Computed values

RbLiSm2S4 (space group Cmcm) by r2SCAN+rVV10 => distance to the next valence band 0.00 eV
SrAgO2 (space group C2/m) by DFT-r2SCAN => distance to the next valence band 0.61 eV
Na2CuMgCl5 (space group Cmc21) by DFT-r2SCAN => distance to the next valence band 0.00 eV
Cs3TlTe2O8 (space group P-3m1) by DFT-r2SCAN => distance to the next valence band 0.50 eV
monoclinic Al$_{2}$S$_{3}$ (space group Cc) by DFT-r2SCAN => distance to the next valence band 0.20 eV
triclinic C$_{18}$H$_{18}$N$_{4}$O$_{8}$S$_{2}$Zn (space group P$\bar{1}$) by r2SCAN+rVV10 => distance to the next valence band 0.33 eV
C30H30N6O4 (space group P-1) by r2SCAN+rVV10 => distance to the next valence band 0.75 eV
monoclinic CdSeO$_{3}$ (space group P2$_{1}$/c) by DFT-r2SCAN => distance to the next valence band 0.00 eV
K6Na3GaP4 (space group P63/mmc) by r2SCAN+rVV10 => distance to the next valence band 0.01 eV
monoclinic Rb$_{3}$Bi$_{2}$ScSe$_{6}$ (space group C2/m) by r2SCAN+rVV10 => distance to the next valence band 0.34 eV
Ba2MgHfS5 (space group Cmc21) by r2SCAN+rVV10 => distance to the next valence band 0.02 eV
trigonal Sc$_{2}$Se$_{3}$ (space group P$\bar{3}$m1) by r2SCAN+rVV10 => distance to the next valence band 0.02 eV
tetragonal BaGeAs$_{2}$ (space group I$\bar{4}$2d) by r2SCAN+rVV10 => distance to the next valence band 1.48 eV
triclinic C$_{8}$H$_{8}$N$_{2}$O$_{4}$S$_{2}$ (space group P$\bar{1}$) by r2SCAN+rVV10 => distance to the next valence band 0.10 eV
monoclinic CaYAgSe$_{3}$ (space group P2$_{1}$/m) by DFT-r2SCAN => distance to the next valence band 0.28 eV
tetragonal InGaS$_{2}$ (space group I4/mcm) by DFT-r2SCAN => distance to the next valence band 1.10 eV
tetragonal Rb$_{2}$K$_{2}$OCl$_{2}$ (space group I4/mmm) by r2SCAN+rVV10 => distance to the next valence band 0.00 eV
orthorhombic Cs$_{3}$Na$_{2}$I$_{5}$ (space group Immm) by r2SCAN+rVV10 => distance to the next valence band 0.00 eV
trigonal Ba$_{6}$P$_{3}$Br$_{2}$Cl (space group P$\bar{3}$m1) by r2SCAN+rVV10 => distance to the next valence band 0.00 eV
RbBeScSe3 (space group P21/m) by r2SCAN+rVV10 => distance to the next valence band 0.04 eV
orthorhombic LiBaSmS$_{3}$ (space group Pnma) by DFT-r2SCAN => distance to the next valence band 0.00 eV
monoclinic KNa$_{2}$Tl$_{3}$Br$_{6}$ (space group C2/m) by r2SCAN+rVV10 => distance to the next valence band 0.25 eV
monoclinic Na$_{2}$Si$_{3}$P$_{3}$ (space group C2/m) by DFT-r2SCAN => distance to the next valence band 0.04 eV
3R-MoSe$_{2}$ (space group R3m) by r2SCAN+rVV10 => distance to the next valence band 1.57 eV
rhombohedral BiAlO3 (space group R3c) by DFT-r2SCAN => distance to the next valence band 0.26 eV
monoclinic K$_{3}$La$_{2}$ScSe$_{6}$ (space group C2/m) by r2SCAN+rVV10 => distance to the next valence band 0.00 eV
cubic Rb$_{3}$Tm$_{2}$Cu$_{4}$Br$_{13}$ (space group Pn$\bar{3}$) by r2SCAN+rVV10 => distance to the next valence band 0.00 eV
rhombohedral TlAgB$_{2}$Cl$_{8}$ (space group R$\bar{3}$) by r2SCAN+rVV10 => distance to the next valence band 0.04 eV
Ca2HfTiN4 (space group P2/m) by DFT-r2SCAN => distance to the next valence band 0.00 eV
tetragonal Na$_{4}$PoS (space group I4$_{1}$/amd) by r2SCAN+rVV10 => distance to the next valence band 0.00 eV
cubic Ba$_{2}$SrSeO$_{6}$ (space group Fm$\bar{3}$m) by DFT-r2SCAN => distance to the next valence band 0.00 eV
cubic CaPd$_{3}$Ti$_{4}$O$_{12}$ (space group Im$\bar{3}$) by DFT-r2SCAN => distance to the next valence band 0.05 eV